Simulation summary

Q: What does r2SCAN+rVV10 give for the etch step HCl(g) → Cl (on 1 Zr) + H (on 1 O) (HCl splitting its H-Cl bond, starting over Zr and O) on hydroxylated ZrO2(-111) (monoclinic) bearing 2.3 terminal OH/nm², 2.3 bridging OH/nm² and 2.3 H2O/nm² (1.33 nm² slab model) (remark: not checked against measurements)?
A: The energy of adsorption before reaction (negative = favourable) is -0.41 eV, the relative energy of the product (separated reactants = 0) is -1.56 eV and the lowest-energy-product ΔE for the same dissociation, from separated reactants, bonding may differ from the equation is -1.63 eV.

Q: What does r2SCAN on r2SCAN+rVV10 geometries give for a surface O atom (bonded to H and 2 La; 0.1 Å above the adsorbate-free surface's top heavy atom) beside the adsorbed product of the step O-Zr(NEtMe)3* + H2O → O-Zr(NEtMe)2(OH)* + HNEtMe (earlier: Zr(NEtMe)4 binds at O-H and loses NEtMe as HNEtMe) on hydroxylated hexagonal La2O3(0001), with 10.0 OH per nm² (coverage 0.83 per nm²) (remark: one of several forms of this termination; the surface is metastable, as it has a lower form; the product may have lower forms; a little less sure, as it converged slowly)?
A: The net Bader charge of the core-ionized oxygen atom, core-hole charge included is -0.85 e.